First-principles data

PBEsol gives an isolated Mo adatom on Ti(0001) under 3% biaxial tensile strain (remark: not checked against measurements; functionals disagree on its spin) a surface exchange barrier of 0.236 eV.